[PET-OMat-S (machine-learned potential)] CoCuAl2 (P-6m2): shear modulus (VRH average) = 74.37 GPa, E_VRH = 187.3 GPa, C11 = 205.7 GPa, C12 = 87.55 GPa, C13 = 78.33 GPa, C33 = 274.0 GPa
[DFT-PBE] tetragonal La₃Si₂ (P4/mbm, #127): theoretical energy gap = 0.00 eV
[HSE06@PBE] trigonal CdS₈Zn₇ (P3m1, #156), [0001]–[11̄00] shear strain: +1.8%: theoretical min. direct gap = 2.567 eV
[MS2] tetragonal H₂LiMg (P4/mmm, #123), P = 10 GPa: mean density of states in a window of roughly ±0.2 eV centred on EF = 0.192 states/eV per atom, Fermi-surface average of vF = 6.636 10⁵ m/s
[PET-OMat-S (machine-learned potential)] TiTa2NbO8 (Imm2): K0 = 220 GPa
[rSCAN] trigonal S₃SbW (P3m1, #156) (remark: doubtful: it includes the strain energy of another functional's geometry): E_f = -0.07 eV/atom
[PET-MAD-S 1.6 (machine-learned potential)] tetragonal C₂NbZr (P4/mmm, #123): E_f = -0.85 eV/atom
[GFN1-xTB (tight binding)] hexagonal BP (P6₃/mmc, #194): K0 = 76 GPa; vs measured: BP (F-43m): bulk modulus = 173 GPa